{"formula": "LiHSe", "sg": "Cc", "case": "neutral Se interstitial, 72-atom cell, from the pure elements", "xc": "PBEsol+D3(BJ)", "remark": "doubtful: it includes the strain energy of another functional's geometry", "defect formation energy [eV]": 0.5}
{"formula": "Sc4ZrTi3Co8", "sg": "Pm-3m", "xc": "GGA-PBEsol", "transverse speed of sound in a polycrystal [km/s]": 3.059, "elastic Debye temperature [K]": 424.1}
{"formula": "Sc3InGa2Al4N10", "sg": "C2", "xc": "r²SCAN", "energy of formation [eV/atom]": -1.3}
{"formula": "(010)-oriented BaYCuSe3 surface", "sg": "P21/m", "case": "film 8.2 angstroms in thickness", "xc": "r²SCAN", "theoretical band gap [eV]": 1.9}
{"formula": "CaNiO3", "sg": "I4/mcm", "case": "(100) surface, 10.1 Å film", "xc": "GGA-PBEsol", "remark": "doubtful: the cell isn't fully relaxed", "surface energy [J/m2]": 0.9}
{"formula": "Na2PbCdCl6", "sg": "R3", "case": "Ag replacing Na (site 1 of 2), site fraction 1/8", "xc": "HSE", "theoretical widest gap near the Fermi level [eV]": 4.425, "theoretical gap between filled and empty levels [eV]": 4.425}
{"formula": "Ta3Nb2TiC6", "sg": "P-1", "case": "B replacing C (next to 2 Nb, 3 Ta and 1 Ti), site fraction 1/12", "xc": "PET-OMat-S (machine-learned potential)", "substitution energy [eV]": 0.1}
{"formula": "BaMg6Al2", "sg": "P4/mmm", "case": "Au replacing Mg (14-fold site), 8.33% Au doping", "xc": "GGA-PBEsol", "density of states within about 0.4 eV of the Fermi level [states/eV per atom]": 0.460}
{"formula": "(11-20)-oriented KScSe2 surface", "sg": "R-3m", "case": "film 5.9 angstroms in thickness", "xc": "GGA-PBEsol", "ionization energy [eV]": 4.3}
{"formula": "Al5GaP4As2", "sg": "Cm", "xc": "GFN1-xTB (tight binding)", "volume [Å³/atom]": 22}
{"formula": "(010)-oriented SrSbO2Cl surface", "sg": "P21/m", "case": "film 8.3 angstroms in thickness", "xc": "GGA-PBEsol", "ionization energy [eV]": 5.4}
{"formula": "SrMg2Ag2Sn2", "sg": "R-3m", "case": "(10-10) surface, 4.1 Å film", "xc": "r²SCAN+D3(BJ)", "remark": "doubtful", "density of states within about 0.2 eV of the Fermi level [states/eV per atom]": 0.353}
{"formula": "TaPtS2Se2", "case": "sheet", "xc": "LDA", "remark": "doubtful", "work function [eV]": 5.0}
{"formula": "Ba8CuGa2", "sg": "C2/m", "case": "(110) surface, 10.8 Å film", "xc": "GGA-PBEsol", "work function [eV]": 2.3}
{"formula": "chromium triiodide (CrI3)", "case": "ultrathin sheet", "xc": "BLYP", "theoretical widest gap near the Fermi level [eV]": 1.114, "theoretical gap between filled and empty levels [eV]": 1.114}
{"formula": "Na4Ag2ICl5", "sg": "C2/m", "xc": "MACE-MPA-0 (machine-learned potential)", "transverse speed of sound in a polycrystal [km/s]": 1.606, "elastic Debye temperature [K]": 184.5}
{"formula": "(10-10)-oriented Y3Cu2In3 surface", "sg": "P-62m", "case": "film 19.4 angstroms in thickness", "xc": "r²SCAN", "surface energy [J/m2]": 1.4}
{"formula": "SnPt4Se10", "sg": "P-3m1", "case": "S replacing Se (site 5 of 5), 2.5% S doping", "xc": "r²SCAN+D3(BJ)", "lattice constant a [Å]": 3.741, "lattice constant c [Å]": 27.22, "mean distance from the doped site to its 3 nearest neighbours [Å]": 2.423, "change in volume per atom [%]": -0.123}
{"formula": "Sc5Si3", "sg": "P63/mcm", "case": "Ge replacing Sc (8-fold site), site fraction 1/20", "xc": "MS-B86bl", "density of states within about 0.4 eV of the Fermi level [states/eV per atom]": 0.603}
{"formula": "Zr2Pt2Ga", "sg": "C2/c", "xc": "GGA-PBEsol", "remark": "without LO-TO splitting", "top optical phonon [cm-1]": 240}
{"formula": "Ba4CaAl5Sn", "sg": "P-6m2", "xc": "BEEF-vdW", "density of states within about 0.4 eV of the Fermi level [states/eV per atom]": 0.408}
{"formula": "(110)-oriented AuAgIn surface", "sg": "I4mm", "case": "film 4.5 angstroms in thickness", "xc": "OFR2", "remark": "doubtful: it includes the strain energy of another functional's geometry", "surface energy [J/m2]": 0.7}
{"formula": "(110)-oriented Ta2NbMo3 surface", "sg": "P4/mmm", "case": "film 4.5 angstroms in thickness", "xc": "HISS", "remark": "doubtful: it includes the strain energy of another functional's geometry", "surface energy [J/m2]": 3.2}
{"formula": "AcZnPO", "sg": "P4/nmm", "xc": "r²SCAN", "theoretical band gap [eV]": 0.7}
{"formula": "Hf2SSe3", "sg": "Pmn21", "case": "ultrathin sheet, 1 layer thick", "xc": "GLLB-SC", "mean electron mass [m_e]": 0.39}
{"formula": "Sc4Co2Cu", "sg": "R-3m", "case": "(0001) surface, 21.1 Å film", "xc": "MS-PBEl", "work function [eV]": 2.7}
{"formula": "(001)-oriented RhAsTe surface", "sg": "P213", "case": "film 6.2 angstroms in thickness", "xc": "HSEsol", "theoretical band gap [eV]": 0.8}
{"formula": "(001)-oriented monoclinic sodium antimony disulfide surface", "sg": "C2/c", "case": "film 8.5 angstroms in thickness", "xc": "PET-OMAD-S+D3(BJ) (machine-learned potential)", "surface energy [J/m2]": 0.5}
{"formula": "(10-10)-oriented Y3PtPd2In3 surface", "sg": "P-62m", "case": "film 13.1 angstroms in thickness", "xc": "HSE12s", "work function [eV]": 3.4}
{"formula": "Na5CuO2Te", "sg": "P4/mmm", "case": "Sb substituting for Te, 1 in 4", "xc": "HSE", "substitution energy [eV]": 2.7}
{"formula": "SnSiTe3", "sg": "P-31m", "case": "ultrathin sheet, 1 layer thick", "xc": "LDA", "density of states within about 0.2 eV of the Fermi level [states/eV per atom]": 0.444}
{"formula": "BeMg3S4", "sg": "I-42m", "xc": "SG4", "theoretical band gap [eV]": 3.3}